Task: estimate the PBEsol ΔSCF on r2SCAN+rVV10 geometries result for an N atom (bonded to 2 C and Si, and to Hf of the surface) of intact adsorbed SiH3(NEt2) on OH-terminated amorphous HfO2 (6.7 OH nm⁻²) (surface coverage 0.84 nm⁻²) (remark: its lab check passed, but had no case like this; one small patch, and a learned potential made the glass).
Answer: N 1s binding energy (referenced to the vacuum level of the adsorbate-free surface, calibrated to one measured line) 403.62 eV

Task: estimate the PBEsol ΔSCF on r2SCAN+rVV10 geometries result for an N atom (in C4H13N2OTi; bonded to 2 C and Ti; one of 2 alike) of the adsorbed product of the step O-Ti(NMe2)3* + H2O → O-Ti(NMe2)2(OH)* + HNMe2 (earlier: Ti(NMe2)4 binds at O-H and loses NMe2 as HNMe2) on hydroxylated hexagonal La2O3(0001), with 10.0 OH per nm² (coverage 0.83 per nm²) (remark: its lab check passed, but had no case like this; one of several forms of this termination; the surface is metastable, as it has a lower form; the product may have lower forms; a little less sure, as it converged slowly).
Answer: N 1s binding energy (referenced to the vacuum level of the adsorbate-free surface, calibrated to one measured line) 401.41 eV

Task: estimate the PBEsol ΔSCF on HSE06 geometries result for an added N atom (bonded to 4 Si at 1.76 to 1.96 Å; 2.3 Å into the 4H-SiC from the interface) at N on C's site with added H (charge +2; 0.5 Å into the 4H-SiC from the interface) in a stack of SiO2-covered 4H-SiC(11-20) (remark: atoms' shifts narrowly missed their lab check; one small model of the interface).
Answer: N 1s core-electron binding energy (CEBE) from the 4H-SiC VBM, with one-line calibration to experiment 399.15 eV

Q: What does r2SCAN ΔSCF give for an N atom (bonded to 4 Ti at 2.05 to 2.12 Å and 1 Hf at 2.17 Å; 2.2 Å from the defect's centre; in the electrode's outer plane) at a Ti vacancy (in the electrode's outer plane) in a stack of amorphous HfO2 between TiN(001) electrodes (remark: atoms' shifts narrowly missed their lab check; one small model of the interface; the stack has a lower, rebuilt form)?
A: The N 1s CEBE (zero at E_F, scale calibrated to one measured line) is 396.75 eV and the N 1s core-level shift relative to the mean binding energy inside the defect-free electrode is -0.38 eV.

Q: What does r2SCAN ΔSCF on r2SCAN+rVV10 geometries give for an N atom (in C4H12NO3Si; bonded to 2 C and Si) of the adsorbed product of the step O-SiH2(NEt2)* + O3 → O-SiH2(NEtCHMe-OOOH)* (earlier: SiH2(NEt2)2 binds at O-H and loses NEt2 as HNEt2) on α-cristobalite SiO2(101) with 4.9 single silanols per nm² (coverage 0.61 per nm²) (remark: its lab check passed, but had no case like this; the product may have lower forms)?
A: The N 1s binding energy (referenced to the vacuum level of the adsorbate-free surface, calibrated to one measured line) is 404.41 eV.

Q: What does HSE06 ΔSCF on r2SCAN+rVV10 geometries give for a surface N atom (bonded to 2 Si, and to O of the adsorbate; 3.4 Å below the adsorbate-free surface's top heavy atom) beside reacted O2 (split into O (on N) and O (on Si)) on amorphous Si2N2O slab with 1.7 NH2/nm², 3.4 OH/nm² and 3.4 NH/nm² on its surface (surface coverage 0.85 nm⁻²) (remark: its lab check passed, but had no case like this; one small patch, and a learned potential made the glass; the surface is metastable, as it has a lower form; other products may be lower; less sure, as electrons probably drifted into a level that the hole pulls down)?
A: The N 1s binding energy (referenced to the vacuum level of the adsorbate-free surface, calibrated to one measured line) is 404.35 eV and the N 1s CLS relative to the substrate component is 2.09 eV.

Q: What does PBEsol ΔSCF on r2SCAN+rVV10 geometries give for a surface N atom (bonded to 3 Ga, and to Ga of the adsorbate; level with the adsorbate-free surface's top heavy atom) beside intact adsorbed GaMe3 on bare, unpassivated (10-10) GaN (surface coverage 1.01 nm⁻²) (remark: its lab check passed, but had no case like this; at best metastable, as a reacted form is lower)?
A: The N 1s binding energy (referenced to the vacuum level of the adsorbate-free surface, calibrated to one measured line) is 401.90 eV and the N 1s CLS relative to the substrate component is -0.18 eV.

Q: What does r2SCAN ΔSCF on r2SCAN+rVV10 geometries give for an N atom (in C4H13HfN2O; bonded to 2 C and Hf, and to Zr of the surface) of the adsorbed product of the step O-Hf(NMe2)3* + H2O → O-Hf(NMe2)2(OH)* + HNMe2 (earlier: Hf(NMe2)4 binds at O-H and loses NMe2 as HNMe2) on (-111)-oriented monoclinic ZrO2 after surface hydroxylation (4.5 × 10¹⁴ OH/cm² in bridging sites) (surface coverage 0.75 nm⁻²) (remark: its lab check passed, but had no case like this; the product may have lower forms)?
A: The N 1s binding energy (referenced to the vacuum level of the adsorbate-free surface, calibrated to one measured line) is 402.65 eV.

Task: estimate the PBEsol ΔSCF on r2SCAN+rVV10 geometries result for an N atom (bonded to 2 C and Hf) of intact adsorbed Hf(NEtMe)4 on bare TiN(100) (coverage 0.56 per nm²) (remark: its lab check passed, but had no case like this; the hole is probably overscreened in this small cell; a charge-transfer final state, so the main line may lie higher).
Answer: binding energy of the N 1s photoemission line (zero at the Fermi level, calibrated using one measured line) 398.74 eV and N 1s CLS relative to the substrate component 1.30 eV

Task: estimate the r2SCAN ΔSCF on r2SCAN+rVV10 geometries result for an N atom (bonded to 2 C and W, and to Si of the surface; one of 2 alike) of intact adsorbed W(NtBu)2(NMe2)2 on bare NiSi(010), in the setting Pnma, whose b is the shortest axis (coverage 0.44 per nm²) (remark: its lab check passed, but had no case like this; the thin slab distorts; the surface is metastable, as it has a lower form; partly dissociated, with a bond stretched by over 18%).
Answer: binding energy of the N 1s photoemission line (zero at the Fermi level, calibrated using one measured line) 399.17 eV

Q: What does PBEsol ΔSCF on r2SCAN+rVV10 geometries give for an N atom (bonded to 2 C and Hf) of intact adsorbed Hf(NEtMe)4 on bare, unpassivated (100) MgO (surface coverage 0.71 nm⁻²) (remark: its lab check passed, but had no case like this)?
A: The N 1s binding energy (referenced to the vacuum level of the adsorbate-free surface, calibrated to one measured line) is 401.94 eV.

Task: estimate the r2SCAN ΔSCF on r2SCAN+rVV10 geometries result for an N atom (bonded to 2 C and Ta, and to Si of the surface) of intact adsorbed Ta(NMe2)5 on dimerized Si(100) (2×1) with a monolayer of F, one on each dimer atom (surface coverage 0.85 nm⁻²) (remark: its lab check passed, but had no case like this; at best metastable, as a reacted form is lower).
Answer: N 1s binding energy (referenced to the vacuum level of the adsorbate-free surface, calibrated to one measured line) 405.11 eV

Q: What does PBEsol ΔSCF on r2SCAN+rVV10 geometries give for an N atom (bonded to 2 C and W, and to Si of the surface; one of 2 alike) of intact adsorbed W(NtBu)2(NMe2)2 on clean β-Si3N4(0001) surface (surface coverage 0.67 nm⁻²) (remark: its lab check passed, but had no case like this; the surface is metastable, as it has a lower form; partly dissociated, with a bond stretched by over 18%)?
A: The N 1s binding energy (referenced to the vacuum level of the adsorbate-free surface, calibrated to one measured line) is 404.95 eV and the N 1s CLS relative to the substrate component is 2.14 eV.

Q: What does PBEsol ΔSCF on r2SCAN+rVV10 geometries give for an N atom (in C6H18N3Sn; bonded to 2 C and Sn) of reacted Sn(NMe2)4 (split into C6H18N3Sn (on Ta) and C2H6N (on Ta)) on distorted cubic TaN(100) without adsorbates (surface coverage 0.65 nm⁻²) (remark: its lab check passed, but had no case like this; the thin slab distorts; the surface is metastable, as it has a lower form; the slab is probably too thin, so it may be 0.4 eV off; other products may be lower; the hole is probably overscreened in this small cell)?
A: The binding energy of the N 1s photoemission line (zero at the Fermi level, calibrated using one measured line) is 398.87 eV and the N 1s CLS relative to the substrate component is 0.23 eV.

Q: What does r2SCAN ΔSCF on r2SCAN+rVV10 geometries give for an N atom (in H3N2; bonded to H and N, and to 2 Cu of the surface) of the adsorbed product of the step N2H4 → NHNH2* + H* (N2H4 dissociates at a bond to H) on adsorbate-free Cu(110) (surface coverage 0.93 nm⁻²) (remark: the product may have lower forms)?
A: The binding energy of the N 1s photoemission line (zero at the Fermi level, calibrated using one measured line) is 398.77 eV.

Q: What does r2SCAN ΔSCF on r2SCAN+rVV10 geometries give for an N atom (bonded to 2 C and Si, and to Zn of the surface) of intact adsorbed SiMe3(NMe2) on hydroxylated wurtzite ZnO(0001) (5.6 bridging OH/nm²) (surface coverage 0.92 nm⁻²) (remark: its lab check passed, but had no case like this; the slab has an unscreened polarization field; the slab's own field lowers the top's lines by roughly 0.2 eV against the substrate's; a bond of the surface opens)?
A: The N 1s binding energy (referenced to the vacuum level of the adsorbate-free surface, calibrated to one measured line) is 403.02 eV.

Q: What does PBEsol ΔSCF on r2SCAN+rVV10 geometries give for an N atom (bonded to 2 C and Hf) of intact adsorbed Hf(NEtMe)4 on bare AlN(10-10) (coverage 0.59 per nm²) (remark: its lab check passed, but had no case like this; partly dissociated, with a bond stretched by over 18%; at best metastable, as a reacted form is lower)?
A: The N 1s binding energy (referenced to the vacuum level of the adsorbate-free surface, calibrated to one measured line) is 403.15 eV and the N 1s CLS relative to the substrate component is 1.80 eV.

Task: estimate the r2SCAN ΔSCF on r2SCAN+rVV10 geometries result for an N atom (bonded to 2 C and Hf; one of 3 alike) of intact adsorbed Hf(NMe2)4 on chlorine-passivated Si0.5Ge0.5(100)-2×1 surface (one Cl on each dimer atom) (surface coverage 0.82 nm⁻²) (remark: its lab check passed, but had no case like this; one random arrangement of the alloy; at best metastable, as a reacted form is lower).
Answer: N 1s binding energy (referenced to the vacuum level of the adsorbate-free surface, calibrated to one measured line) 403.14 eV

Task: estimate the r2SCAN ΔSCF on r2SCAN+rVV10 geometries result for an N atom (in NH2; bonded to 2 H, and to In of the surface) of the adsorbed product of the step NH3 → NH2* + H* (NH3 dissociates at a bond to H) on bare, unpassivated (110) InP (surface coverage 0.68 nm⁻²) (remark: its lab check passed, but had no case like this; the product may have lower forms).
Answer: N 1s binding energy (referenced to the vacuum level of the adsorbate-free surface, calibrated to one measured line) 401.53 eV

Q: What does r2SCAN ΔSCF give for an added N atom (bonded to 3 Ti at 2.00 to 2.29 Å and 2 Zr at 2.16 to 2.39 Å; 1.4 Å outside the electrode's outer plane that the polarization points away from) at interstitial N (1.4 Å outside the electrode's outer plane that the polarization points away from) in a stack of o-Hf0.5Zr0.5O2 layer with TiN(111) contacts on both sides and a surplus of 5.6 O atoms per nm² (remark: atoms' shifts narrowly missed their lab check; one small model of the interface; the oxide has a head-to-head domain wall; includes a wider rearrangement of the stack; atoms move off their sites)?
A: The N 1s CEBE (zero at E_F, scale calibrated to one measured line) is 396.53 eV and the N 1s core-level shift relative to the mean binding energy inside the defect-free electrode is -0.45 eV.

Q: What does HSE06 ΔSCF on r2SCAN+rVV10 geometries give for an N atom (in H3N2; bonded to H and N, and to Sn of the surface; accepting 2 H bonds from O) of the adsorbed product of the step OH* + N2H4 → NHNH2* + H2O on hydroxylated SnO2(110) surface of rutile carrying 4.7 terminal plus 4.7 bridging OH per nm² (surface coverage 0.78 nm⁻²) (remark: its lab check passed, but had no case like this; the product may have lower forms)?
A: The N 1s binding energy (referenced to the vacuum level of the adsorbate-free surface, calibrated to one measured line) is 404.18 eV.

Q: What does HSE06 ΔSCF on r2SCAN+rVV10 geometries give for an N atom (in C12H33N4Zr; bonded to H, 2 C and Zr; donating an H bond to O) of reacted Zr(NEtMe)4 (turned into C12H33N4Zr (with H from the slab, on O)) on OH-terminated amorphous Al2O3 (7.2 OH nm⁻²) (surface coverage 0.45 nm⁻²) (remark: its lab check passed, but had no case like this; one small patch, and a learned potential made the glass; the surface is metastable, as it has a lower form; other products may be lower)?
A: The N 1s binding energy (referenced to the vacuum level of the adsorbate-free surface, calibrated to one measured line) is 404.77 eV.

Task: estimate the r2SCAN ΔSCF result for an N atom (bonded to 5 Ti at 2.07 to 2.20 Å; 3.1 Å from the defect's centre; in the electrode's outer plane) at N on O's site (1.9 Å into the amorphous Al2O3 from the electrode's outer plane) in a stack of amorphous Al2O3 capacitor with TiN(001) electrodes and 5.2 excess O atoms per nm² (remark: atoms' shifts narrowly missed their lab check; one small model of the interface; the stack has a lower, rebuilt form).
Answer: N 1s CEBE (zero at E_F, scale calibrated to one measured line) 396.40 eV and N 1s core-level shift relative to the mean binding energy inside the defect-free electrode -0.89 eV

Q: What does r2SCAN ΔSCF on r2SCAN+rVV10 geometries give for an N atom (in NH; bonded to H, and to 3 Ir of the surface) of the adsorbed product of the step NH2* → NH* + H* (earlier: NH2 is adsorbed alone) on bare Ir(111) (coverage 0.98 per nm²) (remark: the product may have lower forms)?
A: The binding energy of the N 1s photoemission line (zero at the Fermi level, calibrated using one measured line) is 398.13 eV.

Task: estimate the HSE06 ΔSCF on r2SCAN+rVV10 geometries result for an N atom (in C4H13N2OTi; bonded to 2 C and Ti, and to Ta of the surface) of the adsorbed product of the step O-Ti(NMe2)3* + H2O → O-Ti(NMe2)2(OH)* + HNMe2 (earlier: Ti(NMe2)4 binds at O-H and loses NMe2 as HNMe2) on amorphous Ta2O5 with 4.7 OH per nm² (coverage 0.79 per nm²) (remark: its lab check passed, but had no case like this; one small patch, and a learned potential made the glass; the surface is metastable, as it has a lower form; the product may have lower forms).
Answer: N 1s binding energy (referenced to the vacuum level of the adsorbate-free surface, calibrated to one measured line) 402.73 eV